Simulation summary

amorphous In-Ga oxide (In:Ga = 3:1), O atom (bonded to 4 In; 3.43 Å from the defect) at an O vacancy (charge +2; the missing O was bonded to 4 In; nearest metals In at 2.1 Å, In at 2.2 Å, In at 2.4 Å, In at 2.6 Å and In at 3.5 Å) by LAK on r2SCAN geometries (remark: such values missed their lab check; a learned potential made the glass; the structure isn't a minimum in HSE06) → ¹⁷O quadrupole coupling constant (C_Q) -2.30 MHz
amorphous In-Ga-Zn oxide (In:Ga:Zn = 2:1:1), O atom (bonded to 1 In, 1 Ga and 2 Zn; 3.71 Å from the defect) at interstitial H (charge -1; as a hydroxyl; nearest metals Ga at 2.2 Å, Zn at 2.3 Å, In at 2.4 Å, In at 3.0 Å and In at 3.0 Å) by r2SCAN meta-GGA (remark: such values missed their lab check; a learned potential made the glass; it may ionize in a larger cell; metals trap two of the electrons, and in HSE06 such forms are almost never as stable as charge +1) → ¹⁷O quadrupole coupling constant (C_Q) 3.06 MHz, η_Q 0.69
amorphous In-Ga mixed oxide with a molar In-to-Ga ratio of 2:1, O atom (bonded to 3 In; to 3 In and 1 Ga without the defect; 3.33 Å from the defect) at an O vacancy holding one H (charge -1; as H on metal; the missing O was bonded to 2 In and 1 Ga; nearest metals In at 1.9 Å, In at 2.0 Å, Ga at 2.8 Å, In at 3.4 Å and In at 3.4 Å) by LAK on r2SCAN geometries (remark: such values missed their lab check; a learned potential made the glass; it may ionize in a larger cell; metals trap two of the electrons, and in HSE06 such forms are almost never as stable as charge +1; includes a lasting rearrangement of the glass) → ¹⁷O quadrupole coupling constant (C_Q) 4.49 MHz
amorphous-phase In2O3, O atom (bonded to 4 In; 2.96 Å from the defect) at interstitial H (charge +1; as a hydroxyl; nearest metals In at 2.6 Å, In at 2.6 Å, In at 2.6 Å, In at 2.7 Å and In at 2.8 Å) by LAK on r2SCAN geometries (remark: such values missed their lab check; a learned potential made the glass) → ¹⁷O quadrupole coupling constant (C_Q) 2.13 MHz
amorphous In-Zn mixed oxide with a molar In-to-Zn ratio of 5:1, O atom (bonded to 4 In; 3.39 Å from the defect) at an O vacancy (charge +2; the missing O was bonded to 3 In and 1 Zn; nearest metals Zn at 2.1 Å, In at 2.4 Å, In at 2.5 Å, In at 2.6 Å and In at 3.1 Å) by HSE06 on r2SCAN geometries (remark: such values missed their lab check; a learned potential made the glass) → ¹⁷O quadrupole coupling constant (C_Q) 3.27 MHz
amorphous-phase Ga2O3, O atom (bonded to 3 Ga; 3.03 Å from the defect) at interstitial H (charge -1; as H on metal; nearest metals Ga at 1.6 Å, Ga at 1.8 Å, Ga at 3.3 Å, Ga at 3.3 Å and Ga at 3.4 Å) by r2SCAN meta-GGA (remark: such values missed their lab check; a learned potential made the glass; usually not the lowest form at this charge) → ¹⁷O quadrupole coupling constant (C_Q) 4.66 MHz, η_Q 0.40
amorphous Ga-Zn mixed oxide with a molar Ga-to-Zn ratio of 1:5, O atom (bonded to 2 Ga and 2 Zn; 2.88 Å from the defect) at an O vacancy (charge 0; the missing O was bonded to 1 Ga and 2 Zn; nearest metals Zn at 1.6 Å, Zn at 1.6 Å, Ga at 1.6 Å, Zn at 3.2 Å and Zn at 3.4 Å) by LAK on r2SCAN geometries (remark: such values missed their lab check; a learned potential made the glass; the sign means little, as η is near 1) → ¹⁷O quadrupole coupling constant (C_Q) 3.66 MHz
amorphous InGaZnO_x (In/Ga/Zn molar ratio 1/3/6), O atom (bonded to 1 Ga and 2 Zn at 1.84 to 1.97 Å), defect-free, quenched sample 6 by r2SCAN meta-GGA (remark: such values missed their lab check; a learned potential made the glass) → ¹⁷O quadrupole coupling constant (C_Q) 5.19 MHz, η_Q 0.21
amorphous In-Ga mixed oxide with a molar In-to-Ga ratio of 1:5, O atom (bonded to 3 Ga; 1.35 Å from the defect) at an O vacancy with two H 4.2 and 7.2 Å away (charge +2; as one H on metal and a hydroxyl; the missing O was bonded to 3 Ga; the metals nearest to the vacant site are Ga at 1.9 Å, Ga at 2.2 Å, Ga at 2.3 Å, Ga at 3.0 Å and Ga at 3.0 Å) by HSE06 on r2SCAN geometries (remark: such values missed their lab check; a learned potential made the glass) → ¹⁷O quadrupole coupling constant (C_Q) 5.11 MHz
amorphous Ga-Zn mixed oxide with a molar Ga-to-Zn ratio of 1:1, O atom (bonded to 1 Ga and 3 Zn at 1.85 to 2.11 Å), defect-free, quenched sample 6 by r2SCAN meta-GGA (remark: such values missed their lab check; a learned potential made the glass) → ¹⁷O quadrupole coupling constant (C_Q) 3.02 MHz, η_Q 0.68
amorphous In-Zn mixed oxide with a molar In-to-Zn ratio of 1:5, O atom (bonded to 2 In and 2 Zn; 3.82 Å from the defect) at an O vacancy with one H 4.0 Å away (charge -1; as H on metal; the missing O was bonded to 4 Zn; the metals nearest to the vacant site are In at 1.9 Å, Zn at 2.0 Å, Zn at 2.0 Å, Zn at 2.0 Å and In at 3.2 Å) by LAK on r2SCAN geometries (remark: such values missed their lab check; a learned potential made the glass; it may ionize in a larger cell; metals trap two of the electrons, and in HSE06 such forms are almost never as stable as charge +1; the sign means little, as η is near 1) → ¹⁷O quadrupole coupling constant (C_Q) -2.68 MHz
amorphous InGaZnO_x (In/Ga/Zn molar ratio 1/1/2), O atom (bonded to 1 Ga and 3 Zn; 3.16 Å from the defect) at an O vacancy with one H 3.7 Å away (charge -1; as H on metal; the missing O was bonded to 2 Ga and 1 Zn; the metals nearest to the vacant site are Zn at 1.4 Å, In at 1.9 Å, Zn at 2.3 Å, Ga at 3.0 Å and Zn at 3.3 Å) by r2SCAN meta-GGA (remark: such values missed their lab check; a learned potential made the glass; metals trap two of the electrons, and in HSE06 such forms are almost never as stable as charge +1) → ¹⁷O quadrupole coupling constant (C_Q) -3.65 MHz, η_Q 0.25
amorphous InGaZnO_x (In/Ga/Zn molar ratio 1/4/1), O atom (bonded to 3 Ga; 2.87 Å from the defect) at an O vacancy (charge +2; the missing O was bonded to 3 Ga; nearest metals Ga at 2.4 Å, Ga at 2.7 Å, Ga at 2.9 Å, Ga at 3.3 Å and Ga at 3.5 Å) by HSE06 on r2SCAN geometries (remark: such values missed their lab check; a learned potential made the glass) → ¹⁷O quadrupole coupling constant (C_Q) 4.71 MHz
amorphous InGaZnO_x (In/Ga/Zn molar ratio 2/3/1), O atom (bonded to 1 In and 2 Ga; 3.13 Å from the defect) at interstitial H (charge -1; as a hydroxyl; nearest metals In at 2.6 Å, Ga at 2.6 Å, In at 2.7 Å, Ga at 2.8 Å and In at 2.8 Å) by LAK on r2SCAN geometries (remark: such values missed their lab check; a learned potential made the glass; metals trap two of the electrons, and in HSE06 such forms are almost never as stable as charge +1; includes a lasting rearrangement of the glass) → ¹⁷O quadrupole coupling constant (C_Q) 2.50 MHz
amorphous In-Zn mixed oxide with a molar In-to-Zn ratio of 1:2, O atom (bonded to 1 In and 3 Zn; 3.09 Å from the defect) at an O vacancy (charge 0; the missing O was bonded to 3 In and 2 Zn; nearest metals Zn at 1.6 Å, In at 1.9 Å, In at 2.4 Å, Zn at 2.4 Å and In at 2.7 Å) by r2SCAN meta-GGA (remark: such values missed their lab check; a learned potential made the glass; includes a lasting rearrangement of the glass) → ¹⁷O quadrupole coupling constant (C_Q) -1.80 MHz, η_Q 0.81
amorphous InGaZnO_x (In/Ga/Zn molar ratio 4/1/1), O atom (bonded to 2 In, 1 Ga and 1 Zn at 1.98 to 2.25 Å), defect-free, quenched sample 5 by r2SCAN meta-GGA (remark: such values missed their lab check; a learned potential made the glass; the sign means little, as η is near 1) → ¹⁷O quadrupole coupling constant (C_Q) -2.46 MHz, η_Q 0.92